First-principles data

At the GGA-PBEsol level, orthorhombic IrNb5 in Cmmm shows a bulk modulus of 219 GPa.

According to r2SCAN+D4, tetragonal Au2SrO2 in I41/amd has a lowest optical phonon at the zone centre (negative if imaginary) of -88.55 cm⁻¹, a mean electronic relative permittivity of 6.229 and a long-wavelength refractive index (mean over directions) of 2.496.

According to r²SCAN, PbSc2RuO6 in R3 has a formation energy of -2.40 eV/atom.

According to SevenNet-0 (machine-learned potential), Ga5AlP2As4 in R3 (+1.2% uniaxial strain along [1-100]) has an energy relative to the unstrained cell of 0.827 meV/atom and a uniaxial stress, positive in tension of 0.974 GPa.

According to rVV10, hexagonal LuHAt2 in P63/mmc (pressure: 1 GPa) (remark: without LO-TO splitting) has a highest zone-center phonon of 846 cm-1.

According to HSE06, tetragonal BiMgRb in P4/nmm has a formation energy of -0.57 eV/atom.

According to GGA-PBEsol, rhombohedral ZrSnF6 in R-3 (remark: without LO-TO splitting) has a highest zone-center phonon of 599 cm-1.

At the HISS level, tetragonal AuRb5I4 in I4/mmm ((001) biaxial strain, ε = +0.5%) shows a calculated band gap of 3.55 eV.